First-principles data

With HSE06 hybrid DFT, we obtain for interstitial O near the interface of amorphous HfO2 on amorphous InGaZn4O7 (0.5 Å into the amorphous InGaZn4O7 from interface 1, bonded to 2 O at charge +2, bonded to 2 Hf + 1 Zn at charge -2) (remark: one site in one model; a metastable level; the glass itself may hold the carrier; the defect moves or rebonds away from this site; its depth differs with its charge; this method missed its lab check; includes rebonding) an E − E_V of amorphous InGaZn4O7 for the vertical +1 → 0 transition of 2.68 eV, a Franck-Condon shift in the final state of the +1 → 0 charge transition of 2.28 eV and a mass-weighted displacement ΔQ between charge states +1 and 0 of 18.8 amu^½ Å.